Computed values

intermetallic MoNi$_2$Ga in P4/mmm, on the lattice of MoNi2Al by DFT (PBEsol) (remark: doubtful) → average v$_F$ 3.427 10⁵ m/s
ordered Al$_{0.5}$Ga$_{0.5}$N in Pmc2$_1$ by r2SCAN meta-GGA (remark: without LO-TO splitting) → highest Γ-point phonon frequency 735 cm-1